Simulation summary

Sn_6/β-Si3N4(0001) (bare surface), adsorption only, no surface reaction
functional: HSE06+D3(BJ)//r²SCAN+rVV10
remark: the same calculation in r2SCAN+rVV10 missed its lab check; the surface is metastable, as it has a lower form
E(heaped or upright) − E(flat-lying): 1.88 eV

a 4-atom Sn cluster on monolayer 1T-SnS2, unreacted with the surface
functional: HSE06+D3(BJ)//r²SCAN+rVV10
remark: the same calculation in r2SCAN+rVV10 missed its lab check; the program warned about an electronic state
E(heaped or upright) − E(flat-lying): 0.59 eV